Q: What does r2SCAN+rVV10 give for CsUZrTe5 (Pmma)?
A: The mean Bader charge (Cs) is 0.79 e, the mean Bader charge (U) is 1.71 e, the mean Bader charge (Zr) is 1.60 e and the mean Bader charge (Te) is -0.82 e.